First-principles data

crystal, case, functional, remark, Zn 1s XPS binding energy shift (initial-state approximation) referenced to the mean of all Zn sites in the defect-free film [eV], "Zn 1s BE shift (initial state only, same atom, defective minus pristine) [eV]"
amorphous InGaZnO4 (cooled at 270 K/ps), "Zn atom (bonded to 4 O; 3.95 Å from the defect) at an O vacancy holding two H (charge 0; as two H on metals; the missing O was bonded to 2 In and 2 Zn; nearest metals Zn at 1.8 Å, Zn at 2.0 Å, In at 2.2 Å, Ga at 3.4 Å and Ga at 3.5 Å)", DFT-r2SCAN, not checked against measurements; a learned potential made the glass; includes a lasting rearrangement of the glass; with the core hole its sign may differ, -0.19, 0.09